## monoclinic Bi$_2$Ga$_2$SeS in Cm, #8, 1 + 1 superlattice
r2SCAN+D3(BJ) results
hole effective mass m$_h$* harmonically averaged over directions: 0.207 mₑ

## LaLuV2O8 in I-4m2, 1 + 1 superlattice
r²SCAN results
remark: doubtful
hole effective mass m$_h$* harmonically averaged over directions: 1.642 mₑ

## TlRbLi2Se2 in P4mm
PBEsol results
remark: doubtful
hole effective mass m$_h$* harmonically averaged over directions: 0.566 mₑ

## Pb2Sn4S4TeSe in Cm, 1 + 1 superlattice
r²SCAN results
hole effective mass m$_h$* harmonically averaged over directions: 0.279 mₑ

## tetragonal CuLiSrO$_2$ in P$\bar{4}$m2, #115, 2 + 2 superlattice
rSCAN results
hole effective mass m$_h$* harmonically averaged over directions: 1.195 mₑ

## Ba4CuAuAs2 in P4/mmm, 1 + 1 superlattice
PBEsol results
remark: doubtful: the gap is so narrow that the bands may be inverted
hole effective mass m$_h$* harmonically averaged over directions: 0.172 mₑ

## trigonal PtNiO$_4$ in P$\bar{3}$m1, #164, 2 + 2 superlattice
EV93 results
hole effective mass m$_h$* harmonically averaged over directions: 2.467 mₑ

## Sr2Ag2Bi2Se3S3 in P-1, 2 + 2 superlattice
r²SCAN results
remark: doubtful
hole effective mass m$_h$* harmonically averaged over directions: 1.309 mₑ

## tetragonal GaAlRe$_2$Si$_2$ in P4mm, #99, 1 + 1 superlattice
r2SCAN-L results
remark: doubtful
hole effective mass m$_h$* harmonically averaged over directions: 0.259 mₑ

## wolframite-type NbGaO$_4$
LAK results
remark: doubtful
hole effective mass m$_h$* harmonically averaged over directions: 2.181 mₑ

## tetragonal Zn$_2$TeSe in I$\bar{4}$2d, #122
MS0 results
hole effective mass m$_h$* harmonically averaged over directions: 0.264 mₑ

## orthorhombic ZnCdCa$_2$S$_4$ in Pmm2, #25
r²SCAN results
hole effective mass m$_h$* harmonically averaged over directions: 1.614 mₑ